DFT results

According to r2SCAN+rVV10, AlMe2(OiPr) adsorbed on hydroxylated monoclinic HfO2(-111), with 2.3 terminal OH and 2.3 bridging OH per nm² (coverage 0.76 per nm², intact) has a surface preparation energy (distortion to the adsorption geometry) of 1.09 eV, an adsorbate preparation energy of 2.04 eV, an adsorbate-slab interaction energy, excluding deformation energies of -6.37 eV and a change in nonlocal dispersion energy on adsorption of -0.68 eV.

At the r2SCAN+rVV10 level, HNEtMe adsorbed on Ir(111), with a quarter layer of O in fcc hollows (2×2) (coverage 0.98 per nm², intact) shows a surface preparation energy (distortion to the adsorption geometry) of 0.17 eV, an adsorbate preparation energy of 0.17 eV, an adsorbate-slab interaction energy, excluding deformation energies of -2.17 eV and a change in nonlocal dispersion energy on adsorption of -0.50 eV.

At the r2SCAN+rVV10 level, PH3/H/Si0.5Ge0.5(100)-(2×1) with 1 ML H, i.e. one H per surface dimer atom (coverage 0.82 per nm², intact) (remark: one random arrangement of the alloy) shows a surface preparation energy (distortion to the adsorption geometry) of 0.01 eV, an adsorbate preparation energy of 0.00 eV, an adsorbate-slab interaction energy, excluding deformation energies of -0.24 eV, a change in nonlocal dispersion energy on adsorption of -0.15 eV, a ZPE change on adsorption of 0.04 eV and a highest-frequency harmonic mode of the adsorbate of 2406 cm⁻¹.

At the r2SCAN+rVV10 level, a substrate-free MoS2 monolayer with sulfur vacancies on 1/16 of its top-face S sites and adsorbed TiCl4 (coverage 0.72 per nm², intact) shows a surface preparation energy (distortion to the adsorption geometry) of 0.00 eV, an adsorbate preparation energy of 0.00 eV, an adsorbate-slab interaction energy, excluding deformation energies of -0.48 eV, a change in nonlocal dispersion energy on adsorption of -0.35 eV, a ZPE change on adsorption of 0.01 eV and a highest-frequency harmonic mode of the adsorbate of 499 cm⁻¹.

According to r2SCAN+rVV10, α-quartz SiO2(0001) (9.7 geminal silanols per nm²) with adsorbed CF4 (coverage 0.70 per nm², intact) has a surface preparation energy (distortion to the adsorption geometry) of 0.00 eV, an adsorbate preparation energy of 0.00 eV, an adsorbate-slab interaction energy, excluding deformation energies of -0.24 eV, a change in nonlocal dispersion energy on adsorption of -0.15 eV, a ZPE change on adsorption of 0.01 eV and a highest-frequency harmonic mode of the adsorbate of 1247 cm⁻¹.

At the r2SCAN+rVV10 level, H2S adsorbed on bare monoclinic ZrO2(-111) (coverage 0.75 per nm², intact) (remark: at best metastable, as a reacted form is lower in r2SCAN+rVV10) shows a surface preparation energy (distortion to the adsorption geometry) of 0.15 eV, an adsorbate preparation energy of 0.03 eV, an adsorbate-slab interaction energy, excluding deformation energies of -1.02 eV, a change in nonlocal dispersion energy on adsorption of -0.19 eV, a ZPE change on adsorption of 0.08 eV and a highest-frequency harmonic mode of the adsorbate of 2672 cm⁻¹.

At the r2SCAN+rVV10 level, HCOOH on θ-TaN(0001) with a full NH layer in place of the next N layer (coverage 1.12 per nm², intact) (remark: an idealized termination) shows a surface preparation energy (distortion to the adsorption geometry) of 0.12 eV, an adsorbate preparation energy of 0.04 eV, an adsorbate-slab interaction energy, excluding deformation energies of -0.70 eV, a change in nonlocal dispersion energy on adsorption of -0.19 eV, a ZPE change on adsorption of 0.02 eV and a highest-frequency harmonic mode of the adsorbate of 3211 cm⁻¹.

At the r2SCAN+rVV10 level, clean In0.5Ga0.5As(110) with adsorbed SiCl4 (coverage 0.69 per nm², intact) (remark: the alloy is an ordered stand-in; at best metastable, as a reacted form is lower in r2SCAN+rVV10) shows a surface preparation energy (distortion to the adsorption geometry) of 0.01 eV, an adsorbate preparation energy of 0.01 eV, an adsorbate-slab interaction energy, excluding deformation energies of -0.52 eV, a change in nonlocal dispersion energy on adsorption of -0.32 eV, a ZPE change on adsorption of 0.01 eV and a highest-frequency harmonic mode of the adsorbate of 622 cm⁻¹.

According to r2SCAN+rVV10, HF adsorbed on hydroxylated α-Al2O3(0001), with 5.1 terminal OH and 5.1 bridging OH per nm² (coverage 0.73 per nm², intact) (remark: at best metastable, as a reacted form is lower in r2SCAN+rVV10) has a surface preparation energy (distortion to the adsorption geometry) of 0.18 eV, an adsorbate preparation energy of 0.18 eV, an adsorbate-slab interaction energy, excluding deformation energies of -1.28 eV, a change in nonlocal dispersion energy on adsorption of -0.10 eV, a ZPE change on adsorption of 0.07 eV and a highest-frequency harmonic mode of the adsorbate of 2439 cm⁻¹.

At the r2SCAN+rVV10 level, SO2 on OH/H-terminated Si(100)-(2×1), one of each per dimer, with the OH groups all on one side of the dimer row (coverage 0.85 per nm², intact) (remark: at best metastable, as a reacted form is lower in r2SCAN+rVV10) shows a surface preparation energy (distortion to the adsorption geometry) of 0.09 eV, an adsorbate preparation energy of 0.02 eV, an adsorbate-slab interaction energy, excluding deformation energies of -0.68 eV, a change in nonlocal dispersion energy on adsorption of -0.20 eV, a ZPE change on adsorption of 0.04 eV and a highest-frequency harmonic mode of the adsorbate of 1304 cm⁻¹.

At the r2SCAN+rVV10 level, the WCl5/anatase TiO2(101) adsorption system with a bare substrate (coverage 0.86 per nm², intact) shows a surface preparation energy (distortion to the adsorption geometry) of 2.35 eV, an adsorbate preparation energy of 1.78 eV, an adsorbate-slab interaction energy, excluding deformation energies of -6.35 eV, a change in nonlocal dispersion energy on adsorption of -0.63 eV, a ZPE change on adsorption of 0.03 eV and a highest-frequency harmonic mode of the adsorbate of 402 cm⁻¹.

According to r2SCAN+rVV10, atomic Cl on beta-Si3N4(10-10) with 4.5 NH2/nm² and 4.5 NH/nm² (coverage 0.76 per nm²) has a surface preparation energy (distortion to the adsorption geometry) of 0.59 eV, an adsorbate-slab interaction energy, excluding deformation energies of -2.34 eV, a change in nonlocal dispersion energy on adsorption of -0.13 eV, a ZPE change on adsorption of 0.02 eV and a highest-frequency harmonic mode of the adsorbate of 157 cm⁻¹.

At the r2SCAN+rVV10 level, Mo(CO)6 on AlN(0001) where each top Al atom carries either NH2 (three in four) or NH3 (one in four) (coverage 1.00 per nm², intact) (remark: the slab has an unscreened polarization field) shows a surface preparation energy (distortion to the adsorption geometry) of 0.01 eV, an adsorbate preparation energy of 0.01 eV, an adsorbate-slab interaction energy, excluding deformation energies of -0.47 eV and a change in nonlocal dispersion energy on adsorption of -0.34 eV.

According to r2SCAN+rVV10, Ti(OMe)4 adsorbed on bare NiAl(110) (coverage 1.08 per nm², intact) has a surface preparation energy (distortion to the adsorption geometry) of 0.40 eV, an adsorbate preparation energy of 2.93 eV, an adsorbate-slab interaction energy, excluding deformation energies of -5.88 eV and a change in nonlocal dispersion energy on adsorption of -0.76 eV.

According to r2SCAN+rVV10, CO2 on unpassivated, bare Mo(110) (coverage 0.89 per nm², intact) (remark: at best metastable, as a reacted form is lower in r2SCAN+rVV10) has a surface preparation energy (distortion to the adsorption geometry) of 0.28 eV, an adsorbate preparation energy of 5.21 eV, an adsorbate-slab interaction energy, excluding deformation energies of -7.26 eV, a change in nonlocal dispersion energy on adsorption of -0.27 eV, a ZPE change on adsorption of -0.02 eV and a highest-frequency harmonic mode of the adsorbate of 1067 cm⁻¹.

At the r2SCAN+rVV10 level, SiMe3(NMe2) adsorbed on bare RuAl(110) (coverage 1.00 per nm², intact) shows a surface preparation energy (distortion to the adsorption geometry) of 0.17 eV, an adsorbate preparation energy of 0.31 eV, an adsorbate-slab interaction energy, excluding deformation energies of -1.75 eV and a change in nonlocal dispersion energy on adsorption of -0.64 eV.

According to r2SCAN+rVV10, EtOH adsorbed on amorphous InGaZnO4 with 6.9 OH per nm² (coverage 0.86 per nm², intact) (remark: one small patch, and a learned potential made the glass; the surface is metastable, as it has a lower form) has a surface preparation energy (distortion to the adsorption geometry) of 0.42 eV, an adsorbate preparation energy of 0.05 eV, an adsorbate-slab interaction energy, excluding deformation energies of -1.63 eV and a change in nonlocal dispersion energy on adsorption of -0.37 eV.

At the r2SCAN+rVV10 level, O2/monolayer WS2, freestanding (coverage 0.72 per nm², intact) shows a surface preparation energy (distortion to the adsorption geometry) of 0.00 eV, an adsorbate preparation energy of 0.00 eV, an adsorbate-slab interaction energy, excluding deformation energies of -0.11 eV, a change in nonlocal dispersion energy on adsorption of -0.08 eV, a ZPE change on adsorption of 0.01 eV and a highest-frequency harmonic mode of the adsorbate of 1621 cm⁻¹.

At the r2SCAN+rVV10 level, WCl5 on unpassivated, bare Cu(111) (coverage 1.14 per nm², intact) shows a surface preparation energy (distortion to the adsorption geometry) of 0.17 eV, an adsorbate preparation energy of 1.87 eV, an adsorbate-slab interaction energy, excluding deformation energies of -4.84 eV, a change in nonlocal dispersion energy on adsorption of -0.82 eV, a ZPE change on adsorption of 0.00 eV and a highest-frequency harmonic mode of the adsorbate of 357 cm⁻¹.

According to r2SCAN+rVV10, HI on unpassivated, bare Rh(111) (coverage 1.01 per nm², intact) (remark: at best metastable, as a reacted form is lower in r2SCAN+rVV10) has a surface preparation energy (distortion to the adsorption geometry) of 0.08 eV, an adsorbate preparation energy of 0.05 eV, an adsorbate-slab interaction energy, excluding deformation energies of -1.10 eV, a change in nonlocal dispersion energy on adsorption of -0.34 eV, a ZPE change on adsorption of 0.02 eV and a highest-frequency harmonic mode of the adsorbate of 1804 cm⁻¹.

According to r2SCAN+rVV10, MoO2Cl2 on unpassivated, bare Pd(111) (coverage 0.95 per nm², intact) (remark: at best metastable, as a reacted form is lower in r2SCAN+rVV10) has a surface preparation energy (distortion to the adsorption geometry) of 0.10 eV, an adsorbate preparation energy of 2.01 eV, an adsorbate-slab interaction energy, excluding deformation energies of -3.85 eV, a change in nonlocal dispersion energy on adsorption of -0.64 eV, a ZPE change on adsorption of -0.01 eV and a highest-frequency harmonic mode of the adsorbate of 973 cm⁻¹.

At the r2SCAN+rVV10 level, HF adsorbed on bare Ta(110) (coverage 0.81 per nm², intact) (remark: at best metastable, as a reacted form is lower in r2SCAN+rVV10) shows a surface preparation energy (distortion to the adsorption geometry) of 0.08 eV, an adsorbate preparation energy of 0.10 eV, an adsorbate-slab interaction energy, excluding deformation energies of -0.60 eV, a change in nonlocal dispersion energy on adsorption of -0.09 eV, a ZPE change on adsorption of 0.00 eV and a highest-frequency harmonic mode of the adsorbate of 2800 cm⁻¹.

At the r2SCAN+rVV10 level, Zr(NMe2)4 adsorbed on Ru(0001), with a quarter layer of O in hcp hollows (2×2) (coverage 0.99 per nm², intact) shows a surface preparation energy (distortion to the adsorption geometry) of 0.58 eV, an adsorbate preparation energy of 2.87 eV, an adsorbate-slab interaction energy, excluding deformation energies of -6.72 eV and a change in nonlocal dispersion energy on adsorption of -1.47 eV.

At the r2SCAN+rVV10 level, N2H4 on Ge(100)-(2×1) with each dimer atom capped by a single H (coverage 0.78 per nm², intact) shows a surface preparation energy (distortion to the adsorption geometry) of 0.01 eV, an adsorbate preparation energy of -0.01 eV, an adsorbate-slab interaction energy, excluding deformation energies of -0.33 eV, a change in nonlocal dispersion energy on adsorption of -0.17 eV, a ZPE change on adsorption of 0.03 eV and a highest-frequency harmonic mode of the adsorbate of 3530 cm⁻¹.

At the r2SCAN+rVV10 level, HfCl4 adsorbed on hydroxylated bixbyite Y2O3(111), with 3.1 bridging OH per nm² (coverage 0.52 per nm², intact) (remark: at best metastable, as a reacted form is lower in r2SCAN+rVV10; a bond of the surface opens) shows a surface preparation energy (distortion to the adsorption geometry) of 3.99 eV, an adsorbate preparation energy of 2.70 eV, an adsorbate-slab interaction energy, excluding deformation energies of -10.33 eV, a change in nonlocal dispersion energy on adsorption of -0.53 eV, a ZPE change on adsorption of 0.02 eV and a highest-frequency harmonic mode of the adsorbate of 326 cm⁻¹.

At the r2SCAN+rVV10 level, SiHMe3 adsorbed on 4H-SiC(0001), with one OH on each top Si atom (coverage 1.02 per nm², intact) (remark: an idealized termination) shows a surface preparation energy (distortion to the adsorption geometry) of 0.00 eV, an adsorbate preparation energy of 0.01 eV, an adsorbate-slab interaction energy, excluding deformation energies of -0.35 eV and a change in nonlocal dispersion energy on adsorption of -0.26 eV.

According to r2SCAN+rVV10, BuSH adsorbed on bare monoclinic WO3(001) (coverage 0.92 per nm², intact) has a surface preparation energy (distortion to the adsorption geometry) of 0.19 eV, an adsorbate preparation energy of 0.05 eV, an adsorbate-slab interaction energy, excluding deformation energies of -1.48 eV and a change in nonlocal dispersion energy on adsorption of -0.46 eV.

According to r2SCAN+rVV10, SiMe3(NMe2) adsorbed on bare GaAs(110) (coverage 0.74 per nm², intact) has a surface preparation energy (distortion to the adsorption geometry) of 0.43 eV, an adsorbate preparation energy of 0.27 eV, an adsorbate-slab interaction energy, excluding deformation energies of -1.76 eV and a change in nonlocal dispersion energy on adsorption of -0.48 eV.

According to r2SCAN+rVV10, Cr(CO)6 on clean CoSi2(111) with a Si-Co-Si trilayer termination (coverage 0.91 per nm², intact) has a surface preparation energy (distortion to the adsorption geometry) of 0.00 eV, an adsorbate preparation energy of 0.01 eV, an adsorbate-slab interaction energy, excluding deformation energies of -0.40 eV and a change in nonlocal dispersion energy on adsorption of -0.33 eV.

At the r2SCAN+rVV10 level, HfCl4 on unpassivated, bare Co(0001) (coverage 1.19 per nm², intact) shows a surface preparation energy (distortion to the adsorption geometry) of 0.37 eV, an adsorbate preparation energy of 2.86 eV, an adsorbate-slab interaction energy, excluding deformation energies of -5.43 eV, a change in nonlocal dispersion energy on adsorption of -0.82 eV, a ZPE change on adsorption of 0.00 eV and a highest-frequency harmonic mode of the adsorbate of 321 cm⁻¹.

According to r2SCAN+rVV10, atomic Cl adsorbed on zinc-blende ZnS(110), with one H2S for each top Zn, a third of them split into SH and H (coverage 0.82 per nm²) (remark: the surface is metastable, as it has a lower form; at best metastable, as a reacted form is lower in r2SCAN+rVV10) has a surface preparation energy (distortion to the adsorption geometry) of 0.22 eV, an adsorbate-slab interaction energy, excluding deformation energies of -1.59 eV, a change in nonlocal dispersion energy on adsorption of -0.12 eV, a ZPE change on adsorption of 0.02 eV and a highest-frequency harmonic mode of the adsorbate of 168 cm⁻¹.

According to r2SCAN+rVV10, H2O on unpassivated, bare Au(111) (coverage 0.86 per nm², intact) (remark: the real surface's reconstruction is left out) has a surface preparation energy (distortion to the adsorption geometry) of 0.00 eV, an adsorbate preparation energy of 0.00 eV, an adsorbate-slab interaction energy, excluding deformation energies of -0.33 eV, a change in nonlocal dispersion energy on adsorption of -0.13 eV, a ZPE change on adsorption of 0.05 eV and a highest-frequency harmonic mode of the adsorbate of 3832 cm⁻¹.